Compound & System & Method & Remark & Result \\
\hline
the aqueous cleavage of the Si-N bond of Si(NH2)3-NH2 (a cluster model of silicon nitride) by water (helped by H3PO4) & 3 further explicit waters, etchant at 1 mol/L, associative path & ωB97M-V/C-PCM//B3LYP-D4 & this method missed its lab check & G(INT4, adduct) − G(separated reactants) at 25 °C -49.6 kJ mol⁻¹; free energy of the Si–N bond-breaking transition state TS4 relative to the isolated reactants at 25 °C -19.5 kJ mol⁻¹ \\
scission of the Si-N bond of Si(NH$_2$)$_2$(OH)-N(SiH$_3$)$_2$ (a Si3N4 model cluster) by H$_2$F$_3$⁻ in aqueous solution & explicit solvation by 3 further H2O, 1 mol dm⁻³ etchant, by an associative mechanism & ωB97M-V/SMD//B3LYP-D4 & this method missed its lab check & G(INT4, adduct) − G(separated reactants) at 25 °C -8.7 kJ mol⁻¹; free-energy difference at 25 °C (fifth intermediate, an adduct, minus separated reactants) -24.9 kJ mol⁻¹; ΔG‡ of the Si-N bond-breaking transition state TS6 with respect to the separated reactants at 25 °C -13.8 kJ mol⁻¹; G$_{rel}$ of the product complex (25 °C, reference: infinitely separated reactants) -105.8 kJ mol⁻¹ \\
Ge–Si oxidation by H$_2$O$_2$(aq) in SiGe modeled as the Ge(OH)F$_2$-SiH$_3$ cluster & stepwise oxidation mechanism, 3 additional explicit waters, etchant concentration 1 mol/L & ωB97M-V/C-PCM//B3LYP-D4 & this method missed its lab check & Gibbs energy of the fourth intermediate relative to the separated reactants (with the bond broken and nothing in its place, 25 °C) -50.8 kJ/mol; G$_{rel}$ of the product complex (25 °C, reference: infinitely separated reactants) -425.9 kJ mol⁻¹ \\
aqueous Si-O scission with H$_3$PO$_4$ as the etching species (SiF$_3$-OSiH$_3$ cluster for SiO$_2$) & explicit solvation by 2 further H2O, 1 mol dm⁻³ etchant, by an associative mechanism & PBE0-D3(BJ)/SMD//B3LYP-D4 & this method missed its lab check & G(INT4, adduct) − G(separated reactants) at 25 °C 42.4 kJ mol⁻¹; ΔG of TS5 (Si–O cleavage) vs. separated reactants at 25 °C 53.8 kJ mol⁻¹; G$_{rel}$ of the product complex (25 °C, reference: infinitely separated reactants) 31.7 kJ mol⁻¹ \\